When cesium tetrachloroaurate (CsAuCl4) (space group C2/c, No. 15) is calculated with r²SCAN (remark: doubtful: two programs disagree under PBEsol), the hole mass (harmonic mean over directions) is 1.933 m_e.
When SrAt2 (space group P-3m1) is calculated with HSE06+D3, the lattice constant a is 4.849 Å, the lattice constant c is 7.366 Å, the density is 5.619 g/cm³, the mean distance to the nearest neighbour is 3.381 Å and the mean distance from Sr to its 6 nearest neighbours is 3.381 Å.